Calculated properties

rhombohedral Ag₆SiWO₈ in R3 by DFT-PBE => ΔE_f -1.07 eV per atom
monoclinic WTa₃O₈ in P2/m by DFT-r2SCAN (remark: doubtful: it includes the strain energy of another functional's geometry) => ΔE_f -2.61 eV per atom
hexagonal Co₆B₂Sn₅ in P-62m by DFT-PBE => ΔE_f -0.15 eV per atom
orthorhombic CrVCdO₄ in Cmcm by PBE+U => ΔE_f -1.89 eV per atom
rhombohedral AlLiO₂ in R-3m by DFT (LDA) => ΔE_f -2.89 eV per atom; vs measured: AlLiO2 (γ, P41212): formation enthalpy -1188.7 kJ/mol (298.15 K, solution calorimetry)
SrGe2V2O8 in P-3c1 by PBE+U => ΔE_f -2.44 eV per atom
orthorhombic Co₂RuNb in Pmm2 by DFT-r2SCAN (remark: doubtful: it includes the strain energy of another functional's geometry) => ΔE_f -0.04 eV per atom
tetragonal In₈PAs₇ in I-42m by DFT (LDA) (remark: doubtful: it includes the strain energy of another functional's geometry) => ΔE_f -0.21 eV per atom